First-principles data

## TaSi2 in P3112, Zr substituting for Ta, 1 in 9
MACE-MPA-0 (machine-learned potential) results
substitution energy E_sub: 0.11 eV